Computed values

At the r²SCAN on HSE06 geometries level, the Cd_Ga–In_Ga complex in wurtzite GaN (P63mc) (charge 0, spin 1/2, about Cs symmetry, nucleus: Ga with 4 N at 1.93 to 1.95 Å, 1.95 Å from the atom with the most spin, mean of 2 alike) (remark: the isotropic part lacks core polarization; in a test radical the isotropic part was over 25% off the all-electron value) shows an isotropic hyperfine parameter a(⁶⁹Ga) of -69.5 MHz and a ⁶⁹Ga anisotropic hyperfine parameter b (A∥ = a + 2b) of 1.41 MHz.